{"formula": "hydrogenated amorphous SiCN with 39 atomic percent hydrogen (simulated as Si36N22C28H54)", "case": "one NH3 molecule, at one cell's lowest site, centred 0.33 Å from the nearest atom of the undisturbed glass, closest contact N to Si 1.80 Å", "xc": "r²SCAN on r²SCAN+rVV10 geometries", "remark": "not checked against measurements; the glass is a bond-switching model; bonds of the glass change", "solution energy (from the free gas, negative if bound) [eV]": -1.07}
{"formula": "tungsten", "sg": "Im-3m", "case": "H at a vacancy trap site, H next to 5 W, including the vacancy's formation, H taken from H2 gas", "xc": "PBEsol on rescaled r²SCAN geometries", "remark": "not checked against measurements; it has a very soft mode at the vacancy, so its vibrations are rough", "solution energy (with zero-point energy from r2SCAN) [eV]": 2.95}
{"formula": "an extra Al atom in amorphous TaN", "case": "relaxed from the largest voids, mean over sites", "xc": "RPBE on r²SCAN geometries", "remark": "not checked against measurements; a learned potential made the glass", "solution energy (against bulk Al) [eV]": 0.73}
{"formula": "an extra Rh atom in amorphous SiO2", "case": "charge 0, mean over cells' lowest sites", "xc": "DD-PBE0 on r²SCAN geometries", "remark": "not checked against measurements; a learned potential made the glass", "solution energy (against a free Rh atom) [eV]": -0.55}
{"formula": "tantalum disilicide", "sg": "P6222", "case": "point defect Pt(Si), rich limits set by the pure elements or spontaneous vacancies, ignoring other compounds", "xc": "optB86b-vdW on r²SCAN geometries", "remark": "not checked against measurements", "solution energy (Ta-rich, Pt from bulk Pt) [eV]": -0.29, "solution energy (Si-rich, Pt from bulk Pt) [eV]": 0.39}
{"formula": "nickel monosilicide", "sg": "Pnma", "case": "point defect In(Si)", "xc": "PBEsol on r²SCAN geometries", "remark": "not checked against measurements", "solution energy (against bulk In and bulk Si) [eV]": 1.49}
{"formula": "amorphous silicon oxycarbide with 9% C and no H (modelled as Si42C10O64)", "case": "one HF molecule, at one cell's lowest site, centred 2.59 Å from the nearest atom of the undisturbed glass, closest contact H to O 1.71 Å", "xc": "PBE0-D3(BJ) on r²SCAN+rVV10 geometries", "remark": "not checked against measurements; the glass is a bond-switching model; for the intact gas, which may also react with the glass", "solution energy (from the free gas, negative if bound) [eV]": -0.44}
{"formula": "interstitial K in amorphous Al2O3", "case": "charge +1, Fermi level at mid-gap, mean over cells' lowest sites", "xc": "PBEsol on r²SCAN geometries", "remark": "not checked against measurements; a learned potential made the glass; the glass settled further in some cells", "solution energy (against bulk K) [eV]": -1.21, "solution energy (against a free K atom) [eV]": -2.13}